Computed values

LaCuP [P63/mmc] (on the lattice of LaPdP) was studied in PBEsol, where its incompressibility equals 79 GPa.